PBEsol (partly with r2SCAN force constants) + T-matrix and Boltzmann transport predicts that Sb on B's site in cubic BAs (space group F-43m) (charge +2, no free-carrier scattering, 1e20 defects/cm³) (remark: the same calculation in r2SCAN missed its lab check on dopants that give free carriers; from a small supercell, whose images affect the defect strongly) has a drop in κ_lat at T = 300 K of 88 % and an increase in thermal resistivity at 300 K of 6.1 m K/kW.
PBEsol (partly with r2SCAN force constants) + T-matrix and Boltzmann transport predicts that H replacing N (HN) in AlN (charge state +2, free-carrier scattering neglected, defect concentration 1 × 10²⁰ cm⁻³, directionally averaged) (remark: the same calculation in r2SCAN missed its lab check on dopants that give free carriers; the defect's scattering is probably a little low) has a drop in κ_lat at T = 300 K of 53 % and an increase in thermal resistivity at 300 K of 3.6 m K/kW.
PBEsol (partly with r2SCAN force constants) + T-matrix and Boltzmann transport gives substitutional Mn in diamond (C) (charge state +1, 2 unpaired electrons, free-carrier scattering neglected, defect concentration 1 × 10²⁰ cm⁻³) (remark: the same calculation in r2SCAN missed its lab check on dopants that give free carriers; leaves out scattering by the defect's spin or reorientation; from a small supercell, whose images affect the defect strongly) a drop in κ_lat at T = 300 K of 75 % and an increase in thermal resistivity at 300 K of 1.3 m K/kW.
r2SCAN + T-matrix and Boltzmann transport predicts that H replacing O (HO) in bixbyite In2O3 (space group Ia-3) (charge state +1, free-carrier scattering neglected, defect concentration 1 × 10²⁰ cm⁻³) (remark: this method missed its lab check on dopants that give free carriers; the defect's scattering is probably a little low; rough, as an atom is too loosely held to be harmonic) has a drop in κ_lat at T = 300 K of 25 % and an increase in thermal resistivity at 300 K of 24 m K/kW.
HSE06 (partly with r2SCAN force constants) + T-matrix and Boltzmann transport gives As replacing Ga (AsGa) in GaP (charge state +2, free-carrier scattering neglected, defect concentration 1 × 10²⁰ cm⁻³) (remark: the same calculation in r2SCAN missed its lab check on dopants that give free carriers; the defect's scattering is probably a little low) a drop in κ_lat at T = 300 K of 24 % and an increase in thermal resistivity at 300 K of 2.7 m K/kW.
r2SCAN + T-matrix and Boltzmann transport predicts that H replacing As (HAs) in AsGa (1E20 defects/cm3 of charge -2, H shifted off its lattice site (interstitial-like, adjacent vacancy), phonon scattering by carriers not included) (remark: this method missed its lab check on dopants that give free carriers; the defect's scattering is probably a little low; may not be converged in the phonon mesh; rough, as an atom is too loosely held to be harmonic) has a drop in κ_lat at T = 300 K of 75 % and an increase in thermal resistivity at 300 K of 72 m K/kW.
r2SCAN + T-matrix and Boltzmann transport predicts that interstitial O in BN (space group F-43m) (charge -2, no free-carrier scattering, 1e20 defects/cm³) (remark: this method missed its lab check on dopants that give free carriers; the defect's scattering is probably a little low) has a drop in κ_lat at T = 300 K of 64 % and an increase in thermal resistivity at 300 K of 2.1 m K/kW.
HSE06 (partly with r2SCAN force constants) + T-matrix and Boltzmann transport gives Be replacing Ga (BeGa) in rhombohedral GaInO4Zn (space group R3m) (modeled as ordered, 1 x 10^20 defects per cm^3 of charge -1, ignoring phonon scattering by free carriers, mean over all directions) (remark: the same calculation in r2SCAN missed its lab check on dopants that give free carriers; the defect's scattering is probably a little low; the real, disordered material conducts heat much less well; probably a little high, from the phonon mesh) a drop in κ_lat at T = 300 K of 14 % and an increase in thermal resistivity at 300 K of 6.7 m K/kW.
r2SCAN + T-matrix and Boltzmann transport predicts that B replacing C (BC) in β-CSi (charge state -1, free-carrier scattering neglected, defect concentration 1 × 10²⁰ cm⁻³) (remark: this method missed its lab check on dopants that give free carriers; the defect's scattering is probably a little low; the change in the bonds probably reaches beyond the atoms calculated) has a drop in κ_lat at T = 300 K of 9.5 % and an increase in thermal resistivity at 300 K of 0.21 m K/kW.
PBEsol (partly with r2SCAN force constants) + T-matrix and Boltzmann transport predicts that Nb replacing Si (NbSi) in β-N4Si3 (space group P63/m) (charge state +1, free-carrier scattering neglected, defect concentration 1 × 10²⁰ cm⁻³, directionally averaged) (remark: the same calculation in r2SCAN missed its lab check on dopants that give free carriers; the defect's scattering is probably a little low; may not be converged in the phonon mesh; this method makes the pure crystal's conductivity far too high; a defect's relative effect may be much too large) has a drop in κ_lat at T = 300 K of 61 %.
r2SCAN + T-matrix and Boltzmann transport predicts that an interstitial Ni atom (Ni_i) in MgO (charge q = 0, n_def = 1×10²⁰ cm⁻³) (remark: this method missed its lab check; rough, as an atom is too loosely held to be harmonic) has a drop in κ_lat at T = 300 K of 42 % and an increase in thermal resistivity at 300 K of 13 m K/kW.
PBEsol (partly with r2SCAN force constants) + T-matrix and Boltzmann transport predicts that Sr on Ga's site in wurtzite GaN (space group P63mc) (charge -1, no free-carrier scattering, 1e20 defects/cm³, averaged over directions) (remark: the same calculation in r2SCAN missed its lab check on dopants that give free carriers; the defect's scattering is probably a little low; from a small supercell, whose images affect the defect strongly) has a drop in κ_lat at T = 300 K of 57 % and an increase in thermal resistivity at 300 K of 6.0 m K/kW.
HSE06 (partly with r2SCAN force constants) + T-matrix and Boltzmann transport predicts that Sn replacing Al (SnAl) in AlSb (charge state +1, free-carrier scattering neglected, defect concentration 1 × 10²⁰ cm⁻³) (remark: the same calculation in r2SCAN missed its lab check on dopants that give free carriers; the defect's scattering is probably a little low) has a drop in κ_lat at T = 300 K of 51 % and an increase in thermal resistivity at 300 K of 15 m K/kW.
PBEsol (partly with r2SCAN force constants) + T-matrix and Boltzmann transport gives Sn replacing P (SnP) in B3 AlP (charge state -1, free-carrier scattering neglected, defect concentration 1 × 10²⁰ cm⁻³) (remark: the same calculation in r2SCAN missed its lab check on dopants that give free carriers; the defect's scattering is probably a little low) a drop in κ_lat at T = 300 K of 56 % and an increase in thermal resistivity at 300 K of 16 m K/kW.
r2SCAN + T-matrix and Boltzmann transport gives Sc on Hf's site in monoclinic HfO2 (space group P21/c) (charge -1, no free-carrier scattering, 1e20 defects/cm³, averaged over directions) (remark: this method missed its lab check on dopants that give free carriers; the defect's scattering is probably a little low; the host's anharmonic force constants fit less well than usual) a drop in κ_lat at T = 300 K of 6.5 % and an increase in thermal resistivity at 300 K of 5.4 m K/kW.
PBEsol (partly with r2SCAN force constants) + T-matrix and Boltzmann transport gives W replacing Sn (WSn) in tetragonal rutile O2Sn (charge state +2, free-carrier scattering neglected, defect concentration 1 × 10²⁰ cm⁻³, directionally averaged) (remark: the same calculation in r2SCAN missed its lab check on dopants that give free carriers; the defect's scattering is probably a little low; the change in the bonds probably reaches beyond the atoms calculated) a drop in κ_lat at T = 300 K of 30 % and an increase in thermal resistivity at 300 K of 11 m K/kW.
r2SCAN + T-matrix and Boltzmann transport predicts that P replacing O (PO) in OZn (charge q = 0, spin moment 1 μB, n_def = 1×10²⁰ cm⁻³, orientationally averaged) (remark: this method missed its lab check; leaves out scattering by the defect's spin or reorientation; the change in the bonds probably reaches beyond the atoms calculated) has a drop in κ_lat at T = 300 K of 41 % and an increase in thermal resistivity at 300 K of 14 m K/kW.
HSE06 (partly with r2SCAN force constants) + T-matrix and Boltzmann transport predicts that Y replacing Ge (YGe) in rutile GeO2 (charge state -1, free-carrier scattering neglected, defect concentration 1 × 10²⁰ cm⁻³, directionally averaged) (remark: the same calculation in r2SCAN missed its lab check on dopants that give free carriers; the defect's scattering is probably a little low) has a drop in κ_lat at T = 300 K of 25 % and an increase in thermal resistivity at 300 K of 6.4 m K/kW.
r2SCAN + T-matrix and Boltzmann transport gives a Li substitutional (LiGe) in Ge (1E20 defects/cm3 of charge -3, Li shifted off its lattice site (interstitial-like, adjacent vacancy), phonon scattering by carriers not included) (remark: this method missed its lab check on dopants that give free carriers; rough, as its electronic state depends on the k-points; rough, as an atom is too loosely held to be harmonic; sensitive to a small gap between the defect's levels) a drop in κ_lat at T = 300 K of 64 % and an increase in thermal resistivity at 300 K of 29 m K/kW.
PBEsol (partly with r2SCAN force constants) + T-matrix and Boltzmann transport gives Ti on Ga's site in β-Ga2O3 (space group C2/m) (octahedral Ga site, charge +1, no free-carrier scattering, 1e20 defects/cm³, averaged over directions) (remark: the same calculation in r2SCAN missed its lab check on dopants that give free carriers; the defect's scattering is probably a little low; the change in the bonds probably reaches beyond the atoms calculated; probably a little high, from the phonon mesh) a drop in κ_lat at T = 300 K of 4.4 % and an increase in thermal resistivity at 300 K of 2.7 m K/kW.
r2SCAN + T-matrix and Boltzmann transport predicts that Hf replacing Si (HfSi) in zinc-blende Ge0.5Si0.5 (modeled as ordered, uncharged defects at 1E20/cm³) (remark: this method missed its lab check; the real, disordered material conducts heat much less well) has a drop in κ_lat at T = 300 K of 76 % and an increase in thermal resistivity at 300 K of 25 m K/kW.
r2SCAN + T-matrix and Boltzmann transport predicts that a Mo substitutional (MoSi) in Si (defect conc. 1E20/cm³, zero charge, 2 unpaired e⁻) (remark: this method missed its lab check; leaves out scattering by the defect's spin or reorientation) has a drop in κ_lat at T = 300 K of 56 % and an increase in thermal resistivity at 300 K of 7.8 m K/kW.
PBEsol (partly with r2SCAN force constants) + T-matrix and Boltzmann transport predicts that Si replacing P (SiP) in InP (charge state -1, free-carrier scattering neglected, defect concentration 1 × 10²⁰ cm⁻³) (remark: the same calculation in r2SCAN missed its lab check on dopants that give free carriers; the defect's scattering is probably a little low; the change in the bonds probably reaches beyond the atoms calculated) has a drop in κ_lat at T = 300 K of 25 % and an increase in thermal resistivity at 300 K of 6.5 m K/kW.
PBEsol (partly with r2SCAN force constants) + T-matrix and Boltzmann transport gives As replacing P (AsP) in zinc-blende BP (charge q = 0, n_def = 1×10²⁰ cm⁻³) (remark: the same calculation in r2SCAN missed its lab check) a drop in κ_lat at T = 300 K of 59 % and an increase in thermal resistivity at 300 K of 2.9 m K/kW.